DFT results

At the r2SCAN+D4 level, the lanthanum gold silicide LaAuSi (space group I-4m2) shows a density of states within about 0.2 eV of the Fermi level of 0.575 states/eV per atom.
According to rev-vdW-DF2, the strontium indium oxide Sr$_3$InO (space group Pm-3m) (ε$_{biax}$ = +1% in the (001) plane) has a density of states within about 0.2 eV of the Fermi level of 0.946 states/eV per atom, an energy relative to the unstrained cell of 0.576 meV/atom and a mean in-plane stress, positive in tension of 0.381 GPa.
According to r2SCAN+SOC, intermetallic Ti$_2$RhCuAl$_2$ (space group P-6m2) has a density of states within about 0.2 eV of the Fermi level of 0.793 states/eV per atom.
According to SOGGA, intermetallic HfPtNiCu (space group F-43m) has a density of states within about 0.2 eV of the Fermi level of 0.581 states/eV per atom and a mean Fermi velocity of 5.160 10⁵ m/s.
According to DFT (PBEsol), intermetallic AlPt (space group P4/mmm) has a density of states within about 0.2 eV of the Fermi level of 0.335 states/eV per atom.
According to DFT (PBEsol), intermetallic FeCo$_4$Mn (space group P3m1) has a density of states within about 0.2 eV of the Fermi level of 1.339 states/eV per atom, a spin polarisation near the Fermi level of -0.92 %, a shear modulus (Hill average) of 117.9 GPa, a Young's modulus (Hill average) of 297.2 GPa, an elastic constant C11 of 406.5 GPa and an elastic constant C12 of 180.3 GPa.
According to LAK, TiAl3-type InPd$_3$ (space group I4/mmm) has a density of states within about 0.2 eV of the Fermi level of 0.339 states/eV per atom and a mean Fermi velocity of 7.746 10⁵ m/s.
According to HSE06 hybrid DFT, the indium gold antimonide In$_3$AuSb$_4$ (space group I-42m) (keeping the In$_3$GaSb$_4$ lattice) has a density of states within about 0.2 eV of the Fermi level of 0.533 states/eV per atom.
According to WC, intermetallic Hf$_2$RhCu$_3$ (space group P4mm) (external pressure of 4 GPa) has a density of states within about 0.2 eV of the Fermi level of 0.499 states/eV per atom.
At the HSE06 hybrid DFT level, intermetallic Pt$_2$CuZn (space group I4/mmm) shows a density of states within about 0.2 eV of the Fermi level of 0.252 states/eV per atom and a mean Fermi velocity of 11.06 10⁵ m/s.
According to r2SCAN meta-GGA, the tantalum niobium carbide TaNb$_2$C$_2$ (space group Immm) has a density of states within about 0.2 eV of the Fermi level of 0.351 states/eV per atom, a Drude plasma energy (mean over directions) of 4.513 eV and a resistivity times mean free path, ρλ (mean over directions) of 14.33 10⁻¹⁶ Ω m².
According to LAK, ordered Hf$_{0.5}$Zr$_{0.5}$Cu (space group P4mm) (keeping the HfZrAg$_2$ lattice) has a density of states within about 0.2 eV of the Fermi level of 0.636 states/eV per atom and a mean Fermi velocity of 3.783 10⁵ m/s.
According to r2SCAN+rVV10, intermetallic Ni$_5$Al$_3$ (space group Cmmm) (ε$_{biax}$ = +3% in the (010) plane) has a density of states within about 0.2 eV of the Fermi level of 0.442 states/eV per atom, an energy relative to the unstrained cell of 14.46 meV/atom and a mean in-plane stress, positive in tension of 6.263 GPa.
At the TM level, ScPt2Ga (space group P63/mmc) shows a density of states within about 0.2 eV of the Fermi level of 0.579 states/eV per atom.
According to OFR2, EuGe2-type BaSi$_2$ (under uniaxial strain of -2.4% in the [0001] direction) has a density of states within about 0.2 eV of the Fermi level of 0.352 states/eV per atom, a mean Fermi velocity of 5.559 10⁵ m/s, an energy relative to the unstrained cell of 3.838 meV/atom and a uniaxial stress, positive in tension of -1.609 GPa.
At the OFR2 level, the titanium tungsten ruthenium carbide TiWRuC (space group P-6m2) shows a density of states within about 0.2 eV of the Fermi level of 0.508 states/eV per atom.
According to r2SCAN meta-GGA, TaNb2RuN4 (space group Pmm2) has a density of states within about 0.2 eV of the Fermi level of 0.284 states/eV per atom.
At the HISS level, Nb2AuB2 (space group Cmmm) shows a density of states within about 0.2 eV of the Fermi level of 0.222 states/eV per atom.
At the DFT (PBEsol) level, intermetallic AgAl$_5$ (space group Pmmm) (remark: doubtful) shows a density of states within about 0.2 eV of the Fermi level of 0.332 states/eV per atom.
At the BEEF-vdW level, intermetallic WRu$_5$Al$_4$ (space group P4/mmm) shows a density of states within about 0.2 eV of the Fermi level of 0.732 states/eV per atom.
According to DFT (PBEsol), intermetallic IrPdCuGa (space group F-43m) (ε$_{biax}$ = -1% in the (001) plane) has a density of states within about 0.2 eV of the Fermi level of 0.348 states/eV per atom, a mean Fermi velocity of 5.694 10⁵ m/s, an energy relative to the unstrained cell of 1.298 meV/atom and a mean in-plane stress, positive in tension of -1.591 GPa.
At the TPSS level, the titanium platinum silicide Ti$_2$PtSi$_2$ (space group P4/mbm) shows a density of states within about 0.2 eV of the Fermi level of 0.606 states/eV per atom.
According to HISS, Lu2NiZn (space group Fm-3m) has a density of states within about 0.2 eV of the Fermi level of 0.411 states/eV per atom and a mean Fermi velocity of 7.311 10⁵ m/s.
According to DFT-LDA, ordered In$_2$S$_{0.5}$Se$_{0.5}$ (space group C2/m) has a density of states within about 0.2 eV of the Fermi level of 0.268 states/eV per atom.